Computed values

Formula & Space group & Case & Theory & Remark & Result \\
\hline
Pt$_5$PdCu$_6$ & P2/m & - & DFT (PBEsol) & - & lattice constant a 4.461 Å; length of lattice vector b 5.477 Å; cell parameter along the c axis 6.518 Å \\
HfRh$_6$Al$_5$ & Cmmm & (010) slab, 12.6 Å thick & r2SCAN meta-GGA & - & density of states N(E) averaged over approximately E$_F$ ± 0.2 eV 0.415 states/eV per atom \\
ScPd$_2$Cu & P4/mmm & cadmium on the palladium site, on 1 of 16 sublattice sites & HSE06 hybrid DFT & - & substitution energy 2.64 eV \\
MgZn3S3Te & Pm & neutral S vacancy (site 3 of 3), 32-atom cell, from the pure elements & DFT-LDA & doubtful: it includes the strain energy of another functional's geometry & energy of formation 4.13 eV \\
Cd2HgSSe2 & Cmc21 & (100) surface, 12.8 Å film & MS1 & - & EA 4.42 eV \\
TlNbOBr4 & C2 & - & r2SCAN+rVV10 & - & mean interlayer spacing ⟨d⟩ 6.225 Å \\
MgSbSe2Br & C2/m & (010) surface, 7.9 Å film & r2SCAN meta-GGA & - & ionization potential (IP) 6.02 eV \\
MgCdZnSe3 & Imm2 & Fe substituting for Zn, 1 in 5 & r2SCAN meta-GGA & - & net spin magnetization integrated over the cell 4 Bohr magnetons; highest spin magnetic moment among all atomic sites 3.473 Bohr magnetons \\
V$_5$P$_3$ & P6$_3$/mcm & - & DFT-LDA & - & density of states N(E) averaged over approximately E$_F$ ± 0.4 eV 0.908 states/eV per atom \\
Ba$_2$LaFeO$_6$ & Fm$\bar{3}$m & neutral interstitial oxygen, 30-atom supercell, elemental reference states & vdW-DF-cx & not the ground state; doubtful: it includes the strain energy of another functional's geometry & energy of formation 0.51 eV \\
ScPt$_6$Al & P4/mmm & gallium on the platinum site (next to 4 Al and 8 Pt), on 1 of 24 sublattice sites & r2SCAN meta-GGA & - & density of states N(E) averaged over approximately E$_F$ ± 0.4 eV 0.435 states/eV per atom \\
PbBi$_2$SnO$_6$ & R$\bar{3}$ & neutral tin antisite on the lead site, 40-atom supercell, elemental reference states & SevenNet-0 (machine-learned potential) & - & energy of formation 0.16 eV \\